Computed values

We ran HSE06 on VMnLiO4 in Cmcm, No. 63 (remark: not the ground state) and found that its calculated maximum bandgap in the neighbourhood of the Fermi energy is 2.842 eV, its calculated E_LUMO − E_HOMO is 2.842 eV and its largest local magnetic moment (spin contribution) is 4.530 μ_B.

When a 2D form of Sn2Ge2TeSe7 is calculated with LDA (remark: doubtful), the vacuum work function is 5.87 eV.

When the neutral H interstitial (H_i) in Cd2AsP3 in C2, No. 5 (24-atom simulation cell) is calculated with PBE, the calculated maximum bandgap in the neighbourhood of the Fermi energy is 0.829 eV and the calculated E_LUMO − E_HOMO is 0.000 eV.

When rock-salt VC in Fm-3m is calculated with PBEsol, the D(E) averaged from about 0.2 eV below to about 0.2 eV above EF is 0.544 states/eV per atom and the average Fermi velocity is 4.794 10⁵ m/s.